DFT results

We ran PBEsol on the point defect Fe$_{\mathrm{Ga}}$ (site 1 of 2) in Al$_3$Ga$_2$InN$_6$ [P3m1, no. 156] (1 in 6) and found that its net spin moment of the cell is 5 μB and its largest spin moment on one atom is 3.413 μB.
We ran PBEsol on the point defect Cu$_{\mathrm{Co}}$ (4-fold site) in Co$_5$O$_8$ [F$\bar{4}$3m, no. 216] (1 in 10) and found that its net spin moment of the cell is 7.982 μB and its largest spin moment on one atom is 2.525 μB.